First-principles data

Q: What does r²SCAN give for a substitutional Ga impurity at the Ge site in ordered Ge0.25Si0.75 (space group P-3m1) (1/8 substitution)?
A: The calculated widest gap in the density of states around EF is 0.387 eV and the calculated HOMO-LUMO energy gap ΔEHL is 0.000 eV.

Task: estimate the LDA result for a neutral Nb-site vacancy (site 2 of 2) in Ti4Nb3Al9 intermetallic (space group P4/mmm) (32-site supercell).
Answer: electronic density of states near the Fermi level (within about 0.4 eV) 0.690 states/eV per atom

Q: What does PBEsol give for ordered Sc0.5In0.5N (11-20) (space group P3m1) (t_film = 5.3 Å)?
A: The surface energy is 1.6 J/m2.

Task: estimate the vdW-DF result for In substituting for Mg (site 2 of 2) in Mg3B2O6 (space group Pnnm) (1 in 12) (remark: doubtful: it includes the strain energy of another functional's geometry).
Answer: substitutional energy 5.5 eV

Task: estimate the PBEsol result for Hf substituting for Ti in α-Ti (space group P63/mmc) (2.78% Hf).
Answer: unit-cell edge length a 2.903 angstrom, c-axis lattice parameter 4.596 angstrom, average distance from the dopant site to its 12 nearest neighbors 2.911 angstrom and volumetric strain based on volume per atom 0.815 %

Q: What does PBE give for wurtzite AlN (11-20) (space group P6_3mc) (t_film = 7.8 Å)?
A: The average nearest-neighbor distance ⟨dNN⟩ is 1.850 angstrom, the vertical distance between the film's topmost and bottommost nuclei is 6.243 angstrom and the smallest interatomic separation is 1.797 angstrom.

Task: estimate the PBE+D3(BJ) result for an isolated sheet of ScSbSeTe2 (space group R3m) (thickness 1 layer).
Answer: average nearest-neighbor distance ⟨dNN⟩ 2.883 angstrom, distance between the outermost atomic planes 6.892 angstrom and unit-cell edge length a 4.071 angstrom

Task: estimate the PBEsol result for I on a lattice site in Se (space group P3_121) (-1% biaxial strain in the (0001) plane, 1/27 doping).
Answer: unit-cell edge length a 4.017 angstrom, c-axis lattice parameter 5.313 angstrom, average distance from the dopant site to its 2 nearest neighbors 2.878 angstrom and volumetric strain based on volume per atom 2.736 %

Q: What does PBE+D3 give for ordered Sn0.25Si0.25Ge0.5 (010) (space group Fmm2) (9.9 Å thick hydrogen-passivated film)?
A: The conduction band minimum below the vacuum level is 3.9 eV.

Task: estimate the SevenNet-l3i5 (machine-learned potential) result for chromium iron telluride (CrFeTe2) (space group P-3m1).
Answer: min. optical phonon freq. at Γ (imag. as negative) 98.67 cm⁻¹

Q: What does PBE+D3(BJ) give for SnPtS3Se (space group Pm)?
A: The calculated electronic band gap is 0.5 eV.

Q: What does PBE+D3(BJ) give for a neutral Te-site vacancy (site 6 of 6) in ordered Cd0.5Hg0.5Te (space group Cm) (36-atom host supercell, chemical potentials taken from the elemental phases) (remark: doubtful: it includes the strain energy of another functional's geometry)?
A: The formation energy E_f is 1.6 eV.

Task: estimate the PBE result for zirconium titanium cobalt silicide (ZrTiCoSi2) (space group I-4m2).
Answer: electronic density of states near the Fermi level (within about 0.2 eV) 0.869 states/eV per atom, spin polarisation near the Fermi level 39.33 % and max. atomic spin moment ms 0.751 μ_B

Task: estimate the PBE result for ZrTa2C3 (space group Immm).
Answer: formation energy -0.8 eV per atom

Task: estimate the r²SCAN result for hafnium zirconium titanium nitride (HfZr4TiN6) (space group Cm).
Answer: electronic density of states near the Fermi level (within about 0.4 eV) 0.283 states/eV per atom

Measurements on Bi2Te3 (R-3m) find an electron affinity of 5.2 eV.
Task: estimate the HSE06@PBE result for an isolated sheet of bismuth telluride (Bi2Te3) (space group R-3m) (3 layers thick).
Answer: conduction band minimum below the vacuum level 4.3 eV

Q: What does PBEsol give for sodium cobalt fluoride (NaCoF4) (space group Cmmm)?
A: The net magnetic moment μ is 0.7 μB/atom.

Q: What does SevenNet-0 (machine-learned potential) give for CaSc2CO2 (space group I4/mmm)?
A: The min. optical phonon freq. at Γ (imag. as negative) is 138.4 cm⁻¹.

Q: What does PBEsol give for a neutral Ga-site vacancy (site 3 of 3) in ordered In0.5Ga0.5Te (space group Pm) (24-site supercell)?
A: The average outward displacement of the defect's nearest neighbors is -0.016 angstrom and the maximum displacement of a host atom from its unrelaxed position is 0.167 angstrom.

Q: What does LAK give for an isolated sheet of SnSb2Te4 (space group R-3m) (2 layers thick)?
A: The calculated electronic band gap is 0.5 eV.

Task: estimate the PBE result for barium titanium tin oxide (Ba2TiSnO6) (space group Fm-3m).
Answer: unit-cell edge length a 8.202 angstrom, density ρ 6.467 g/cc, average nearest-neighbor distance ⟨dNN⟩ 2.191 angstrom and average distance from Ba to its 12 nearest neighbors 2.900 angstrom

Q: What does PBE+D3 give for monoclinic Ga2O3 (100) (t_film = 11.9 Å)?
A: The ionization energy is 7.0 eV.

Task: estimate the PBE result for ordered Ge1.5Si1.5N4 (space group C2).
Answer: unit-cell edge length a 9.430 angstrom, unit cell dimension b 6.686 angstrom and c-axis lattice parameter 6.620 angstrom

Task: estimate the GW (G0W0 from PBE) result for Al4As3P (space group P-43m).
Answer: calculated electronic band gap 1.9 eV